Simulation summary

Formula & Symmetry & Case & Theory & Formation energy from the elements [eV atom⁻¹] & experimental value \\
\hline
hexagonal ordered Cs$_{0.25}$Li$_{0.75}$F & P-62c & - & DFT-r2SCAN & -3.1 & - \\
RbPd2Ge2 & I4/mmm & - & DFT-r2SCAN & -0.4 & - \\
tetragonal Mo$_3$Ge$_4$Si$_2$ & P4/nmm & - & DFT-r2SCAN & -0.2 & - \\
orthorhombic PrYThAl$_4$ & Imm2 & - & DFT-r2SCAN & -0.5 & - \\
Ba2SbH & P4/nmm & - & r²SCAN+rVV10 & -1.1 & - \\
NaCl-type CeN & - & non-spin-polarized & DFT-PBE & -1.5 & CeN (Fm-3m): formation enthalpy -78 kcal/mol (298 K) \\
ErCoGe2 & Cmcm & - & DFT-r2SCAN & -0.6 & - \\
rhombohedral Ba$_3$PdO & R-3c & - & r²SCAN+rVV10 & -1.3 & - \\